Computed values

HF-mediated Si–Ge bond scission in the SiGe model cluster Si(OH)₃-Ge(SiH₃)₃ in water, explicit solvation by 3 further H2O, 1 mol dm⁻³ etchant, by an associative mechanism
functional: ωB97M-V/SMD//B3LYP-D4
remark: this method missed its lab check
electronic energy of the reactant complex relative to the isolated reactants: -45.8 kJ mol⁻¹
electronic energy of the first saddle point (Si–F bond formation) measured from the separated reactants: -12.2 kJ mol⁻¹
electronic energy of the first intermediate (adduct) relative to the separated reactants: -34.6 kJ mol⁻¹
electronic energy of TS2 (Si-Ge bond cleavage) relative to the separated reactants: -21.8 kJ mol⁻¹
electronic energy of the bond-cleaved second intermediate (new substituent at the center) measured from the reactants at infinite separation: -47.9 kJ mol⁻¹
electronic energy change from the separated reactants to transition state 3 (hydrogen transfer): -35.2 kJ mol⁻¹